Simulation summary

compound  space group  case  theory  remark  result
amorphous phase of In-Ga-Zn-O with 2:1:2 cation stoichiometry  -  Zn atom (bonded to 4 O; 2.43 Å from the defect) at interstitial H (charge -1; as a hydroxyl; nearest metals Zn at 2.4 Å, Zn at 2.5 Å, In at 2.7 Å, In at 2.9 Å and In at 3.0 Å)  DFT (r2SCAN)  such values missed their lab check; a learned potential made the glass; it may ionize in a larger cell; metals trap two of the electrons, and in HSE06 such forms are almost never as stable as charge +1; includes a lasting rearrangement of the glass  C_Q(⁶⁷Zn) 18.0 MHz; asymmetry parameter η of the electric field gradient tensor 0.37
bromine-doped cubic-phase ZnS (F-43m) (Br on 3.12% of S sites, 8.0×10²⁰ Br atoms per cm³)  -  periodic charge-neutral doping, pristine r2SCAN lattice constants, SOC not included  TASK on r2SCAN geometries  not checked against measurements  number of free electrons donated by each dopant atom 1
substitutional Na on the Ni site in amorphous Ni55W45  -  mean value over the sites sampled  DFT (r2SCAN)  not checked against measurements; a learned potential made the glass  ΔE_sub, reference: bulk Na, bulk Ni 3.30 eV
bixbyite indium oxide  No. 206  Ru at the In position (Ru_In), charge +1, spin 1, on the In site with 6 O at a mean 2.18 Å, about Ci symmetry, nucleus: In with 6 O at 2.12 to 2.30 Å, 3.34 Å from the atom with the most spin, mean of 2 alike  hybrid DFT (HSE06)  -  ¹¹⁵In nuclear quadrupole coupling constant 171 MHz; ηQ 0.74; spin density integrated over the atom's Voronoi cell 0.009 electrons; site-projected net spin of s character (PAW sphere) 0.005 electrons; p-projected spin magnetization within the atom's PAW sphere 0.005 electrons; d-orbital spin population in the atom's PAW sphere 0.001 electrons